DFT results

Zn5S4Se (Imm2) by DFT-r2SCAN -> calculated band-gap energy 2.4 eV
CoFe(100) slab (Cmmm), thickness t = 4.2 Å by SevenNet-0 (machine-learned potential) -> E_surf 3.0 J/m²
LiGe(001) slab (I4_1/amd), thickness t = 5.7 Å by PET-OMat-S (machine-learned potential) -> E_surf 0.4 J/m²
GaAlB2N4 (P3m1), (11-20) surface, 4.3 Å film by PBE0@PBE -> calculated minimum direct band gap 3.591 eV
Sc2CN(110) slab (P4/mmm), thickness t = 9.2 Å by DFT-PBEsol (remark: doubtful: it includes the strain energy of another functional's geometry) -> E_surf 1.4 J/m²
In3AlSb4 (Amm2) by DFT (LDA) -> average volume per atom 32 Å³/atom
Sc5InN6 (C2/m) by PET-MAD-S 1.6 (machine-learned potential) -> average volume per atom 12 Å³/atom
SrLaSi4 (P2/c) by DFT-PBEsol (remark: doubtful: it includes the strain energy of another functional's geometry) -> ΔHf -0.6 eV atom⁻¹
Mo3C2P (R32), selenium incorporated on the carbon sublattice (SeC), site fraction 1/8 by DFT-PBE -> D(E) averaged from about 0.4 eV below to about 0.4 eV above EF 0.381 states/eV per atom
Ce2Al2GeSi (Imm2), (010) surface, 4.2 Å film by DFT-PBE -> E_vac − EF 3.2 eV
MoAlSi (P3_212), indium incorporated on the aluminum sublattice (InAl), site fraction 1/9 by PET-OMat-S (machine-learned potential) -> substitution energy 1.9 eV
InMn2AlGe2 (P4mm) by PET-OMat-S (machine-learned potential) -> K0 88 GPa
GeSiO4 (P21) by DFT-PBEsol -> average volume per atom 15 Å³/atom
SnGeO4 (P-42_1m) by DFT-PBE -> calculated band-gap energy 1.0 eV
Mg4SiGe (P4/mmm) by HSEsol (remark: doubtful: it includes the strain energy of another functional's geometry) -> ΔH_mix relative to Mg2Si (Fm-3m) and Mg2Ge (Fm-3m) -0.156 meV atom⁻¹
Ti3CN2 (P-3m1), neutral interstitial carbon (C_i), supercell of 24 atoms by SCAN -> D(E) averaged from about 0.4 eV below to about 0.4 eV above EF 0.350 states/eV per atom
InGaBi2, (001) film, about 15 Å thick, with Sb for the outermost Bi by DFT-PBEsol (remark: doubtful) -> D(E) averaged from about 0.2 eV below to about 0.2 eV above EF 0.375 states/eV per atom
yttrium orthoniobate (YNbO4) (Imm2), (010) face, thickness t = 9.9 Å by DFT-r2SCAN -> electron affinity (EA) 3.1 eV
InGa2AlS6 (Cm) by PBE+D3(BJ) -> mean layer spacing 7.782 Å
TiAl (P-6m2) by DFT-PBE -> D(E) averaged from about 0.4 eV below to about 0.4 eV above EF 1.079 states/eV per atom
copper zinc tin selenide (Cu2ZnSnSe4) (I-42m), phosphorus incorporated on the selenium sublattice (PSe), site fraction 1/16 by MACE-MPA-0 (machine-learned potential) -> substitution energy 0.6 eV
η-AuSn4(001) slab (Ccce), thickness t = 12.9 Å by DFT-PBEsol -> E_vac − EF 4.2 eV
SrSbSe3 (R-3) by PBE+D3(BJ) -> ΔHf -0.8 eV atom⁻¹
Ta2NbSi6(001) slab (C222), thickness t = 13.2 Å by r2SCAN+rVV10 -> D(E) averaged from about 0.2 eV below to about 0.2 eV above EF 0.634 states/eV per atom
GaAl3O6(11-20) slab (R-3), thickness t = 4.8 Å by DFT-PBEsol -> E_surf 1.4 J/m²
Ge2SiC(11-20) slab (R3m), thickness t = 7.1 Å by DFT (LDA) -> D(E) averaged from about 0.2 eV below to about 0.2 eV above EF 0.233 states/eV per atom
LiAgCl2 (Pmmn) by DFT-PBEsol -> shear sound speed (polycrystalline) 1.746 km s⁻¹, θD^el 221.2 K
Ba2HfZrO6 (P4/mmm) by WC -> calculated largest energy gap near the Fermi level 3.177 eV, calculated gap between the highest occupied and lowest unoccupied levels 3.177 eV
InAlO3 (R3c) by DFT-PBE (remark: without LO-TO splitting) -> highest optical phonon frequency at Γ 658 cm^-1
Al6Ga2PAs7 (Cm) by GFN1-xTB (tight binding) -> Hill-averaged shear modulus GH 29.65 GPa, aggregate Young's modulus Y (VRH) 77.21 GPa, ω_max(Γ) of the simulation cell 398.7 cm^-1, ΔH_mix relative to Ga8PAs7 (Cm) and Al8PAs7 (Cm) -22.81 meV atom⁻¹, ν_VRH 0.302, HV (empirical estimate) 4.477 GPa
gray selenium (Se), neutral hydrogen interstitial defect (H_i), supercell of 27 atoms by revPBE -> calculated gap between the highest occupied and lowest unoccupied levels 0.000 eV
Cu2GaInO4 (P-3m1), neutral gallium on the copper site (GaCu), 32-atom supercell, elemental reference states by DFT-r2SCAN -> defect formation energy 0.2 eV